{"formula": "amorphous In-Ga-O with In:Ga = 1:5", "case": "Ga atom (bonded to 5 O at 1.86 to 2.20 Å), sample 4, generated by quenching, no defect introduced", "xc": "DFT-r2SCAN", "remark": "such values missed their lab check; a learned potential made the glass", "quadrupole coupling C_Q of ⁷¹Ga [MHz]": -27.0, "field-gradient asymmetry η": 0.60}
{"formula": "β-Si3N4(0001) terminated with 6.0 NH2 and 6.0 NH groups per nm²", "case": "reaction N-Zr(NH2)2(NMe2)* + NH3 → N-Zr(NH2)3* + HNMe2 (co-reactant's ligand exchange; following N-H* + Zr(NMe2)4 → N-Zr(NMe2)3* + HNMe2 and then N-Zr(NMe2)3* + NH3 → N-Zr(NH2)(NMe2)2* + HNMe2 and then N-Zr(NH2)(NMe2)2* + NH3 → N-Zr(NH2)2(NMe2)* + HNMe2; the grafted Zr is bonded to one N, one NH and one NH2 of the surface), 1.50 nm² supercell", "xc": "RPBE//r2SCAN+rVV10", "remark": "r2SCAN+rVV10 missed its lab check on barriers", "activation barrier (from the adsorbed state) [eV]": 1.15, "transition-state energy (relative to the separated reactants) [eV]": 0.74, "reverse barrier (from the adsorbed products) [eV]": 0.37, "overall barrier (largest rise from any state to a later one, desorption included) [eV]": 1.15}
{"formula": "rhombohedral AlLaO3", "sg": "R-3c, rhombohedral", "case": "aluminum-site vacancy, μ_tot(q = +1) = 2 μB, μ_tot(q = 0) = 1 μB, q = 0 in a metastable atomic configuration", "xc": "DFT-r2SCAN", "remark": "the same atoms are lower as another defect; such values missed their lab check", "effective phonon energy (charge +1, along the +1/0 configuration coordinate) [meV]": 17, "relaxation energy (charge 0, from the geometry of charge +1) [eV]": 0.98, "Huang Rhys factor (charge 0, from the geometry of charge +1)": 29, "effective phonon energy (charge 0, along the +1/0 configuration coordinate) [meV]": 27, "emission width at 0 K (electron capture at charge +1) [eV]": 0.48}
{"formula": "the reaction Rh(hfac)(CO)2* → Rh(CO)2* + hfac* on Rh(211) precovered with 11.2 B per nm²", "case": "1.78 nm² cell, hfac: hexafluoroacetylacetonate", "xc": "RPBE//rev-vdW-DF2", "remark": "the surface itself rearranges; DFT didn't follow the whole path", "activation barrier from the adsorbed reactant [eV]": 0.55, "energy of the transition state relative to the gas-phase reactant [eV]": 0.01}
{"formula": "Ti substituting for Si at the coincidence interface of tetragonal WSi2(110) with Ta-terminated WC-type TaN(0001)", "case": "one solute atom per 0.71 nm², matched at 4:9 surface cells, rotated by 0.2°, TaN strained by 3.1% and 2.3%", "xc": "DFT-PBEsol", "remark": "not checked against measurements; an idealized interface, with no sites tried inside the TaN", "segregation energy from a substitutional site in bulk WSi2 (negative if bound) (most stable site) [eV]": -1.21}
{"formula": "cyclo[C(CH3)CH(SiI)CHCHCH] adsorbed on a Sc/Si-terminated ScSi(010) slab (axes c < a < b)", "xc": "rev-vdW-DF2", "remark": "an adsorbate has partly split; some starts fell apart, so it may be short-lived", "C-Si bond length within the adsorbate [Å]": 2.01, "Si-I bond length within the adsorbate [Å]": 2.95}
{"formula": "Si(100)-(2×1), with one Cl on each dimer atom", "case": "etch step (*Si)2SiCl2 + Br(g) → (*Si)SiBrCl2 + *Si• (Br• breaking the Si-Si back bond; once the site has reacted with 1 Cl2), 1.18 nm² cell", "xc": "r2SCAN+rVV10", "remark": "includes the strain of a crowded layer", "zero-point correction to the activation barrier (from the adsorbed state) [eV]": -0.01}
{"formula": "a 4-layer stack of GaS in AbbA CaaC AccA CbbC stacking", "case": "sites lettered from the bottom, anions in capitals", "xc": "HSE06 on r2SCAN+rVV10 geometries", "remark": "not checked against measurements", "calculated band gap [eV]": 2.55}
{"formula": "gas-phase ligand exchange Ni(CH2CHCH2)Cp + SiH2I2 → NiCpI + SiH2ICH2CHCH2", "xc": "ωB97M-V//ωB97X-D3(BJ)", "remark": "not checked against measurements; part of the path wasn't followed, so the barrier may be higher", "transition-state enthalpy at 298 K (relative to the separated reactants, singlet path, step 1 of 2) [kJ/mol]": 82.7}
{"formula": "a-In–Ga–Zn–O with cation ratio In:Ga:Zn = 2:1:1", "case": "O atom (neighbours Zn at 1.95 Å (which has 4 O), In at 2.16 Å (6 O), In at 2.18 Å (6 O), In at 2.24 Å (5 O)), sample 6, generated by quenching, no defect introduced, smeared by 1 eV, energy axis anchored to the peak position measured for ZnO", "xc": "r2SCAN with half a core hole", "remark": "not checked against measurements; a learned potential made the glass", "peak cross-section of the O K-edge absorption (1st of 4 peaks) [Mb]": 0.91, "peak cross-section of the O K-edge absorption (2nd of 4 peaks) [Mb]": 0.99, "peak cross-section of the O K-edge absorption (3rd of 4 peaks) [Mb]": 0.91, "peak cross-section of the O K-edge absorption (4th of 4 peaks) [Mb]": 0.39}
{"formula": "OH-terminated α-cristobalite SiO2(101) with 4.9 OH nm⁻² as single silanols", "case": "reaction O-InEt2* + NH3 → O-InEt(NH2)* + C2H6 (co-reactant's ligand exchange; following O-H* + InEt3 → O-InEt2* + C2H6; the grafted In is bonded to one O and one OH of the surface), 1.63 nm² supercell", "xc": "HSE06-D3(BJ)//r2SCAN+rVV10", "remark": "not checked against measurements", "reaction energy (from the separated reactants to the separated products) [eV]": -0.60, "reaction energy (from the separated reactants to the separated products, at the best site found) [eV]": -0.66, "reaction energy (from the separated reactants to the adsorbed products, before desorption) [eV]": -0.86, "desorption energy of the gaseous product [eV]": 0.27}
{"formula": "ferroelectric orthorhombic HfO2", "case": "zirconium atom occupying a hafnium lattice site, charge -1, spin 1/2, about C1 symmetry, nucleus: Zr with 7 O at 2.10 to 2.29 Å, part of the defect and with the most spin", "xc": "DD-PBE0 on HSE06 geometries", "remark": "the electron may be partly the host's own", "net spin on the atom (in its Voronoi cell) [electrons]": 0.464}
{"formula": "H interstitial near SiO2 on both polar faces of Al0.25Ga0.75N", "case": "Al0.25Ga0.75N side of interface 2, 2.6 Å in, N face (000-1) against SiO2, bonds to 1 N when q = +1, to 3 Al when q = -1", "xc": "DFT-r2SCAN", "remark": "one site in one model; the H stays a proton, with its electrons on the stack's own atoms; its depth differs with its charge; the same calculation in HSE06 missed its lab check", "effective correlation energy U (charge 0) [eV]": -1.28}
{"formula": "amorphous Ga-Zn-O with Ga:Zn = 1:1", "case": "O atom (bonded to 3 Ga; 3.38 Å from the defect) at an O vacancy (charge 0; the missing O was bonded to 3 Ga; nearest metals Ga at 1.6 Å, Ga at 1.7 Å, Ga at 2.4 Å, Zn at 3.0 Å and Zn at 3.4 Å)", "xc": "LAK on r2SCAN geometries", "remark": "such values missed their lab check; a learned potential made the glass", "quadrupole coupling C_Q of ¹⁷O [MHz]": 4.86}
{"formula": "1L AlInSe3 (α-In2Se3 prototype, bottom→top Se-Al-Se-In-Se)", "case": "energy zero: polar form, fourfold metal down, structure: AbCaB, sixfold metals, middle anion centred, lattice relaxed for this structure", "xc": "DFT-PBEsol", "remark": "not checked against measurements", "energy relative to the polar form [meV per 5-atom cell]": 62.13}
{"formula": "monoclinic O2Zr", "sg": "P21/c, monoclinic", "case": "nitrogen-nitrogen pair (N_{O}–N_{O}), charge +1, spin 1/2, on the O site with 3 Zr at a mean 2.09 Å and the O site with 3 Zr at a mean 2.09 Å, about C1 symmetry, nucleus: Zr with 6 O at 2.06 to 2.29 Å and 1 N at 2.21 Å, 2.21 Å from the atom with the most spin", "xc": "PBEsol on HSE06 geometries", "remark": "the isotropic part lacks core polarization", "axial ⁹¹Zr hyperfine coupling b (A∥ = a + 2b) [MHz]": -1.13}
{"formula": "RhSi", "sg": "Pnma, orthorhombic", "case": "vacancy-mediated migration of lithium, Si sublattice, paired with V_Si, lattice parameters b < a < c, rich limits at the elemental references or the onset of spontaneous vacancy formation, other compounds not considered", "xc": "optB86b-vdW on r2SCAN geometries", "remark": "the same calculation in r2SCAN missed its lab check; diffusion in real samples may be far faster", "activation energy of diffusion with equilibrium vacancies (Rh-rich) [eV]": 2.02, "activation energy of diffusion with equilibrium vacancies (Si-rich) [eV]": 3.59}
{"formula": "amorphous In-Ga-O with In:Ga = 1:2", "case": "O atom (bonded to 3 Ga; to 1 In and 2 Ga without the defect; 2.36 Å from the defect) at an O vacancy (charge +2; the missing O was bonded to 1 In and 2 Ga; nearest metals Ga at 2.1 Å, Ga at 2.4 Å, Ga at 2.8 Å, In at 3.2 Å and Ga at 3.4 Å)", "xc": "DFT-r2SCAN", "remark": "such values missed their lab check; a learned potential made the glass; includes a lasting rearrangement of the glass", "quadrupole coupling C_Q of ¹⁷O [MHz]": 6.48, "field-gradient asymmetry η": 0.47}
{"formula": "reaction Ti(CH3)2Cp2(g) + 18 SiH2Cl2(g) → TiSi2(s) + 16 SiCl2(g) + 12 CH4(g) + 4 HCl(g)", "xc": "ωB97M-V with measured sublimation enthalpies and rev-vdW-DF2's formation energy of the solid", "remark": "this method missed its lab check", "reaction enthalpy at 298 K [eV]": 13.66}
{"formula": "a-In–Ga–Zn–O with cation ratio In:Ga:Zn = 3:1:1", "case": "O atom (bonded to 2 In and 1 Zn at 1.84 to 2.04 Å), sample 8, generated by quenching, no defect introduced", "xc": "HSE06 on r2SCAN geometries", "remark": "such values missed their lab check; a learned potential made the glass", "quadrupole coupling C_Q of ¹⁷O [MHz]": 5.69}
{"formula": "wurtzite AlN", "case": "hafnium-yttrium pair (Hf_{Al}–Y_{Al}), charge 0, spin 1/2, about C1 symmetry, nucleus: Hf with 4 N at 2.02 to 2.10 Å, part of the defect and with the most spin", "xc": "PBEsol on HSE06 geometries", "net spin on the atom (in its Voronoi cell) [electrons]": 0.276}
{"formula": "GeSe in non-crystalline form", "case": "reaction Ge-Ge + NH3 → Ge-NH2 + H-Ge of one molecule with one Ge-Ge bond, at one 2.6 Å bond picked as typical, with the attacked Ge bonded to 3 Se and 1 Ge, and the leaving Ge to 2 Se and 1 Ge at angles of 94° and 103° to the bond, with the molecule beside it, before it reacts", "xc": "r2SCAN+rVV10", "remark": "a learned potential made the glass; other bonds change too", "Bader charge of the attacked Ge [e]": 0.64, "Bader charge of the leaving Ge [e]": 0.49, "Bader charge of the molecule's N [e]": -1.24, "Bader charge of the transferred H [e]": 0.42}
{"formula": "the gas-phase dissociative electron attachment e⁻ + YCl3(PMe3) → YCl2(PMe3)⁻ (as loosely held pieces) + Cl", "xc": "ωB97M-V//ωB97X-D3(BJ)", "remark": "not checked against measurements; a ground state's spin is unsure", "thermochemical threshold energy at 0 K [eV]": 5.04}
{"formula": "a 7-layer stack of WSe2 in AbA BcB CaC AbA BcB CaC AbA stacking", "case": "sites lettered from the bottom, anions in capitals", "xc": "optB86b-vdW", "remark": "not checked against measurements; sensitive to the choice of valence shells", "interlayer binding energy (per interface) [meV/Å²]": 24.87}